DFT results

We ran DFT (r2SCAN) on the N_Ni–O_Ni defect pair, with both N and O off-center, in NiSi (Pnma) (MnP-type structure, 96-site supercell, pair separation 2.67 Å, ideal site separation 3.85 Å, 1 shared host neighbour(s), N coordinated by 3 Si and 1 Ni, O coordinated by 3 Si) and found that its minimum O-Si distance is 1.70 Å and its distance of the oxygen atom from its nominal lattice position is 1.29 Å.